Simulation summary

formula & case & method & remark & vertical ionization energy from occupied level 6 (counted from the HOMO, degenerate levels as one) [eV] & vertical ionization energy from occupied level 7 (counted from the HOMO, degenerate levels as one) [eV] & vertical ionization energy from occupied level 8 (counted from the HOMO, degenerate levels as one) [eV] & vertical ionization energy from occupied level 9 (counted from the HOMO, degenerate levels as one) [eV] & vertical ionization energy from occupied level 10 (counted from the HOMO, degenerate levels as one) [eV] \\
\hline
gaseous B(CF3) & name: (trifluoromethyl)boron & G0W0@ωB97X-D3(BJ)//ωB97X-D3(BJ) & not checked against measurements & 20.8 & 21.1 & 24.4 & 38.8 & 41.0 \\